| Formula | System | Theory | Remark | Ground-state charge state in the p-type limit (EF at the Si VBM) [e] | Equilibrium charge state at EF = EC in Si [e] |
|---|---|---|---|---|---|
| interstitial H near the interface of Hf0.5Zr0.5O2/SiO2 on Si(001) | 1.3 Å into the amorphous SiO2 from interface 1, the upper (001) face of Si against SiO2, bonded to 1 Si at charge +1, bonded to 1 Si at charge -1 | HISS | one site in one model; shallow levels aren't counted; its rebonding leaves an atom further out short of a bond; its depth differs with its charge | 1 | -1 |
| V_Si with 3 H atoms added, near the interface of HfO2 on Si(001) | 3.1 Å deep in Si, interface 1, top HfO2/Si(001) interface | HSE | one site in one model; shallow levels aren't counted | 1 | -1 |
| dangling bond on an N atom bonded to two Si, near the Si3N4–Si(001) interface | 0.6 Å deep in Si, measured from interface 1 | HSE | one site in one model; shallow levels aren't counted | 0.00 | -1 |
| O dangling bond (backed by one Si) with added F near the interface of SiO2 on Si(001) | within non-crystalline SiO2, 4.0 Å from interface no. 1 | HSE | one site in one model; shallow levels aren't counted; a lower structure may be missing; the passivant doesn't stay bonded at the defect; the defect moves or rebonds away from this site | -1 | -2 |
| interstitial F near the interface of Si4O5N2 on Si(001) | 0.6 Å into the amorphous Si4O5N2 from interface 2, bonded to 1 Si at charge +1, bonded to 1 Si at charge -1 | HISS | one site in one model; shallow levels aren't counted; includes a wider rearrangement of the stack; its rebonding leaves an atom further out short of a bond | 1 | 0.00 |
| O vacancy close to the Si(001)/HfSiO4 interface | within the amorphous HfSiO4 layer, 2.7 Å from its boundary with the upper (001) face of Si (interface 1), 2 Hf and 1 Si in the site's first coordination shell | TASK | one site in one model; shallow levels aren't counted; includes a wider rearrangement of the stack; a lower structure may be missing | 2 | 0.00 |
| N on Si's site with added H near the interface of Si2N2O on Si(001) | 3.9 Å into the Si from interface 1 | HSE | one site in one model; shallow levels aren't counted; includes a wider rearrangement of the stack | 2 | 0.00 |
| interstitial H near the interfaces of the Si(001)/SiO2/ZrO2 stack | 2.0 Å from the second SiO2/ZrO2 interface, numbered 3, into amorphous ZrO2, charge +1 bonded to 1 O, charge -1 bonded to 2 Zr | TASK | one site in one model; shallow levels aren't counted; its depth differs with its charge | 1 | -1 |